Cl on O's site in a stack of amorphous Al2O3 between TaN(001) electrodes with 4.8 more O per nm², 2.0 Å from the electrode's outer plane at interface 1, at a site bonded to 2 Al + 1 Ta, 8.0×10¹³ per cm² / DFT-HSE06 (remark: one site in one model; only its sign was checked against measurements) / ΔSBH for electrons (positive = increase in effective work function) -0.18 eV
F on O's site in a stack of amorphous HfO2 between TiN(111) electrodes with 5.2 more O per nm², 1.9 Å from the electrode's outer plane at interface 1, at a site bonded to 1 Hf + 3 Ti, 8.6×10¹³ per cm² / DFT-PBEsol (remark: one site in one model; the defect moves or rebonds away from this site; includes a wider rearrangement of the stack; another form of the defect shifts it differently; the oxide holds a little charge at the Fermi level; only its sign was checked against measurements) / ΔSBH for electrons (positive = increase in effective work function) 0.31 eV
substitutional C at the O site in an amorphous HfO$_{2}$ stack between TaN(001) electrodes, 2.1 Å from the electrode's outer plane at interface 1, at a site bonded to 3 Hf + 1 Ta, 8.0×10¹³ per cm² / LAK (remark: one site in one model; only its sign was checked against measurements) / ΔSBH for electrons (positive = increase in effective work function) -0.12 eV
interstitial O in a stack with an a-ZrO$_{2}$ dielectric, TiN(001) top and bottom electrodes and 5.2 extra O per nm², 1.9 Å from the electrode's outer plane at interface 1, 8.6×10¹³ per cm² / LAK (remark: one site in one model; only its sign was checked against measurements) / ΔSBH for electrons (positive = increase in effective work function) 0.08 eV
interstitial H in a metal/insulator/metal stack of amorphous SiO$_{2}$ between Ru(0001) electrodes, with 1.1 more O per nm², 3.2 Å inside the electrode from interface 2, 10.5×10¹³ per cm² / DFT-r2SCAN (remark: one site in one model; only its sign was checked against measurements) / ΔSBH for electrons (positive = increase in effective work function) -0.01 eV
V_O in an a-Al$_{2}$O$_{3}$ stack with W(110) electrodes on both sides and 6.2 excess O/nm², 1.4 Å from the electrode's outer plane at interface 2, at a site bonded to 1 Al + 3 W, 8.8×10¹³ per cm² / LAK (remark: one site in one model; only its sign was checked against measurements) / ΔSBH for electrons (positive = increase in effective work function) -0.02 eV
Cl on O's site in a stack of amorphous Al2O3 between Mo(110) electrodes, 1.8 Å from the electrode's outer plane at interface 1, at a site bonded to 1 Al + 3 Mo, 8.9×10¹³ per cm² / LAK (remark: one site in one model; includes another atom's leaving its site; includes a wider rearrangement of the stack; only its sign was checked against measurements) / ΔSBH for electrons (positive = increase in effective work function) -0.64 eV
W vacancy in a stack of monoclinic HfO2(010) between W(110) electrodes, in the electrode's outer plane at interface 1, at a site bonded to 2 O + 8 W, 9.4×10¹³ per cm² / DFT-r2SCAN (remark: one site in one model; only its sign was checked against measurements) / ΔSBH for electrons (positive = increase in effective work function) -0.08 eV
a Pt vacancy in a stack of monoclinic HfO2(010) between Pt(111) electrodes, in the electrode's outer plane at interface 1, at a site bonded to 1 O + 9 Pt, 9.4×10¹³ per cm² / DFT-HSE06 (remark: one site in one model; run without spin; only its sign was checked against measurements) / ΔSBH for electrons (positive = increase in effective work function) 0.07 eV
interstitial O in a stack of amorphous HfO$_{2}$ sandwiched between Ti$_{3}$AlC(001) electrodes, 1.8 Å from the electrode's outer plane at interface 2, 7.2×10¹³ per cm² / DFT-HSE06 (remark: one site in one model; run without spin; only its sign was checked against measurements) / ΔSBH for electrons (positive = increase in effective work function) 0.10 eV
Ti replacing Si in the TiN(001) / a-SiO$_{2}$ / TiN(001) stack with 1.7 O atoms per nm² in excess, 2.1 Å from the electrode's outer plane at interface 1, at a site bonded to 1 N + 3 O, 8.6×10¹³ per cm² / DFT-r2SCAN (remark: one site in one model; only its sign was checked against measurements) / ΔSBH for electrons (positive = increase in effective work function) 0.24 eV
O interstitial in an Pt(111)/amorphous SiO$_{2}$/Pt(111) stack, 2.0 Å from the electrode's outer plane at interface 1, 9.9×10¹³ per cm² / DFT-PBEsol (remark: one site in one model; only its sign was checked against measurements) / ΔSBH for electrons (positive = increase in effective work function) 0.30 eV
an O vacancy in a stack of amorphous Al2O3 between TiN(001) electrodes, 2.2 Å from the electrode's outer plane at interface 1, at a site bonded to 3 Al + 1 Ti, 8.6×10¹³ per cm² / DFT-r2SCAN (remark: one site in one model; includes a wider rearrangement of the stack; only its sign was checked against measurements) / ΔSBH for electrons (positive = increase in effective work function) 0.05 eV
substitutional N at the O site in orthorhombic Hf$_{0.5}$Zr$_{0.5}$O$_{2}$ between TiN(111) electrodes with an excess of 5.6 O per nm², 1.5 Å from the electrode's outer plane at interface 1, at a site bonded to 2 Hf + 3 Ti, 6.3×10¹³ per cm² / DFT-PBEsol (remark: one site in one model; the oxide holds a little charge at the Fermi level; only its sign was checked against measurements) / ΔSBH for electrons (positive = increase in effective work function) 0.06 eV
H interstitial in an o-phase Hf$_{0.5}$Zr$_{0.5}$O$_{2}$ MIM capacitor (W(001) electrodes), 1.4 Å from the electrode's outer plane at interface 1, 7.5×10¹³ per cm² / DFT-PBEsol (remark: one site in one model; the oxide holds a little charge at the Fermi level; only its sign was checked against measurements) / ΔSBH for electrons (positive = increase in effective work function) 0.00 eV
Si in place of Mo in the Mo(110)/SiO$_{2}$ (amorphous)/Mo(110) heterostructure with a surplus of 1.8 O per nm², in the electrode's outer plane at interface 1, at a site bonded to 6 Mo + 2 O, 8.9×10¹³ per cm² / DFT-HSE06 (remark: one site in one model; includes another atom's leaving its site; includes a wider rearrangement of the stack; only its sign was checked against measurements) / ΔSBH for electrons (positive = increase in effective work function) 0.00 eV
interstitial H in a stack of monoclinic HfO2(010) between Mo(110) electrodes with 5.6 more O per nm², 3.3 Å inside the electrode from interface 1, 9.4×10¹³ per cm² / DFT-HSE06 (remark: one site in one model; only its sign was checked against measurements) / ΔSBH for electrons (positive = increase in effective work function) -0.01 eV
B interstitial in an Ru(0001)/amorphous HfO$_{2}$/Ru(0001) stack, 1.5 Å from the electrode's outer plane at interface 1, 10.5×10¹³ per cm² / DFT-PBEsol (remark: one site in one model; only its sign was checked against measurements) / ΔSBH for electrons (positive = increase in effective work function) -0.16 eV